First-principles data

The reaction Ta(NMe2)5 → Ta(NMe2)4* + NMe2* (Ta(NMe2)5 = pentakis(dimethylamido)tantalum) at a full inhibitor layer of aniline (bound by aniline → C6H6N* + ½ H2; 2.0 per nm²) on W(110) (clean surface) (1.48 nm² supercell, gas pressure 10 Pa) was studied in transition-state theory on optB88-vdW//r²SCAN+rVV10 (remark: not checked against measurements; a product has no bond to the surface, and might desorb; the product can fall back, so it assumes a further step that takes 1 s; with estimated vibrations), where its log10(r_net / s⁻¹) per site at 150 °C, competing reactions neglected equals -11.9, its log10(r_net / s⁻¹) per site at 250 °C, competing reactions neglected equals -11.0 and its log10(r_net / s⁻¹) per site at 350 °C, competing reactions neglected equals -11.7.
Within r2SCAN meta-GGA, an indium vacancy defect paired with an oxygen vacancy defect in IGZO (InGaZnO₄) in P2/m (cation-ordered, In site with 6 O neighbours (mean 2.19 Å) and O site with 3 In + 1 Zn neighbours (mean 2.12 Å), moment 1 μB in charge state 0 and 0 μB in charge state -1) (remark: this method missed its lab check) is found to have an acceptor ionization energy (0/1-) of 0.31 eV and a charge-state transition level (0/1-) under the CBM of 1.48 eV.
gaseous LaCl3(C2H4)⁻ (doublet, anion of: trichloro(ethylene)lanthanum) was studied in ωB97X-D3(BJ), where its highest Hirshfeld-partitioned spin population at a single Cl center equals 0.02 and its Hirshfeld spin population on the ethylene ligand equals 0.71.
Within RPBE ΔSCF on r²SCAN+rVV10 geometries, an N atom (in C6H18N3Si; bonded to 2 C and Si, and to Si of the surface) of reacted SiH(NMe2)3 (split into C6H18N3Si (on Si) and H (on Ni)) on bare NiSi(010), in the setting Pnma, whose b is the shortest axis (coverage 0.89 per nm²) (remark: not checked against measurements; the thin slab distorts; the surface is metastable, as it has a lower form; other products may be lower) is found to have a ΔBE(N 1s) vs. N bonded to 2 C and Si in SiH(NMe2)3(g) (adsorbate-free surface work function added) of 0.97 eV.